r2SCAN meta-GGA predicts that Si substituting for Co at the coincidence interface of Si-terminated CoSi2(111) with N-terminated wurtzite AlN(000-1) (most stable site, one antisite atom per 1.10 nm², matched at 9:13 surface cells, rotated by 13.9°, AlN strained by 0.7% and 0.7%) (remark: an idealized interface, with no sites tried inside the AlN) has a shortest Si-N distance from the antisite atom of 1.83 Å, a shortest Si-Si distance from the antisite atom of 2.26 Å and a Voronoi volume of the Si antisite atom of 13.5 Å³.